Calculated properties

Pd4Ni5 intermetallic (space group I4/mmm) was studied in v2-sregTM, where its density of states within about 0.4 eV of the Fermi level equals 1.157 states/eV per atom, its spin polarisation near the Fermi level equals -67.85 % and its largest spin moment on one atom equals 0.888 μB.